ScCo3B (scandium cobalt boride) (Pm-3m)
functional: r2SCAN
magnetisation: 0.067 T
spin polarisation at Fermi level: 2 %